Calculated properties

ordered In0.5Al0.25Ga0.25P0.5As0.5 (C2, No. 5) by PBE+D3 (remark: doubtful: it includes the strain energy of another functional's geometry) -> enthalpy of mixing ΔH_mix from the I212121 end members InGaPAs and InAlPAs 1.324 meV atom⁻¹